Relaxed structures from a DFT study of the reaction NiCp2* → Ni(Cp)* + (Cp)* on Ni/Si-terminated NiSi(111) precovered with 3.9 I per nm²

They can include metastable forms and reference structures, such as a clean host or a free molecule. Learned potentials proposed many of the starting structures, and made any amorphous part.

A slab (I6Ni56Si64), relaxed in rev-vdW-DF2 with the first 68 atoms held:
126
Lattice="12.7812 0 0 -2.3901 12.0786 0 0 0 27.5" pbc="T T F"
Si 12.391 1.375 6
Si 5.402 4.395 6
Si 11.195 7.415 6
Si 4.207 10.434 6
Ni 7.761 0.351 6.214
Ni 0.773 3.371 6.214
Ni 6.566 6.391 6.214
Ni -0.422 9.41 6.214
Si 2.795 2.331 6.349
Si 8.588 5.351 6.349
Si 1.6 8.37 6.349
Si 7.393 11.39 6.349
Si 8.068 2.721 6.425
Si 1.08 5.741 6.425
Si 6.873 8.76 6.425
Si -0.115 11.78 6.425
Ni 10.09 1.681 6.56
Ni 3.102 4.701 6.56
Ni 8.895 7.721 6.56
Ni 1.907 10.74 6.56
Si 5.46 0.657 6.774
Si 11.253 3.677 6.774
Si 4.265 6.697 6.774
Si 10.058 9.716 6.774
Ni 4.741 2.824 7.511
Ni 10.534 5.844 7.511
Ni 3.546 8.863 7.511
Ni 9.339 11.883 7.511
Ni 1.213 1.257 7.78
Ni 7.007 4.277 7.78
Ni 0.018 7.296 7.78
Ni 5.811 10.316 7.78
Si 7.483 0.404 8.517
Si 0.494 3.424 8.517
Si 6.288 6.443 8.517
Si -0.701 9.463 8.517
Ni 8.646 2.4 8.731
Ni 1.658 5.42 8.731
Ni 7.451 8.439 8.731
Ni 0.463 11.459 8.731
Si 10.668 1.36 8.866
Si 3.16 1.75 8.942
Si 3.68 4.379 8.866
Si 8.953 4.77 8.942
Si 9.473 7.399 8.866
Si 1.965 7.789 8.942
Si 2.485 10.419 8.866
Si 7.758 10.809 8.942
Ni 5.182 0.71 9.077
Ni 10.975 3.73 9.077
Ni 3.987 6.749 9.077
Ni 9.78 9.769 9.077
Si 6.345 2.706 9.291
Si -0.643 5.725 9.291
Si 5.15 8.745 9.291
Si -1.838 11.765 9.291
Ni -0.167 1.853 10.028
Ni 5.627 4.873 10.028
Ni -1.362 7.892 10.028
Ni 4.432 10.912 10.028
Ni 9.087 0.286 10.296
Ni 2.099 3.305 10.296
Ni 7.892 6.325 10.296
Ni 0.903 9.345 10.296
Si 8.368 2.453 11.033
Si 1.38 5.472 11.033
Si 7.173 8.492 11.033
Si 0.185 11.512 11.033
Ni 3.753 1.453 11.214
Ni 9.54 4.435 11.176
Ni 2.52 7.475 11.233
Ni 8.335 10.511 11.255
Si 5.771 0.391 11.408
Si 11.03 0.801 11.406
Si 11.564 3.398 11.42
Si 4.048 3.807 11.426
Si 4.556 6.42 11.394
Si 10.365 9.447 11.407
Si 2.837 9.858 11.446
Ni -0.952 5.741 11.546
Si 9.827 6.81 11.475
Ni 6.088 2.766 11.616
Ni 4.844 8.772 11.554
Ni -2.102 11.818 11.609
Si 1.454 1.735 11.787
Si 7.264 4.752 11.815
Si 0.215 7.77 11.828
Si 6.016 10.787 11.809
Ni 7.681 0.924 12.626
Ni 6.506 6.933 12.559
Ni -0.496 9.988 12.625
Ni 0.633 3.942 12.745
Ni 9.959 2.363 12.845
Ni 2.956 5.368 12.791
Ni 8.743 8.367 12.812
Ni 1.756 11.446 12.826
Si 9.323 4.46 13.539
Ni 11.492 0.413 13.598
Si 3.431 1.439 13.565
Ni 4.502 3.515 13.643
Si 2.251 7.431 13.607
Si 7.995 10.4 13.61
Ni 10.367 6.543 13.72
Ni 3.359 9.527 13.66
Si -0.37 5.603 13.866
Si 5.292 8.409 13.913
Ni 1.08 1.621 13.984
Si 6.274 2.225 14.026
Ni 6.859 4.715 14.031
Si 4.867 5.895 13.986
Si 10.654 8.878 14.003
Ni 5.671 10.692 14.032
Si -1.85 11.313 14.036
Si 3.684 11.861 14.004
Si 11.84 2.712 14.114
Ni -0.089 7.804 14.075
Si 9.343 0.573 14.175
Si 8.148 6.614 14.242
Si 1.198 9.704 14.186
Si 2.32 3.656 14.287
I 7.145 3.412 16.25
I 1.392 0.422 16.284
I 11.35 3.46 16.511
I 0.594 8.929 16.564
I 6.354 11.937 16.561
I 2.477 4.407 16.676
